Simulation summary

Task: estimate the HSE06 result for rhombohedral Bi₂Pt₂Pd (R3̄m, no. 166).
Answer: compression modulus 118 GPa